Computed values

r²SCAN+U gives B8BiFe6O24Y (P2) a volume of 10 Å³/atom.
HSE06 hybrid DFT gives ordered PbZr0.75Ti0.25O3 (Cm) a volume of 14 Å³/atom.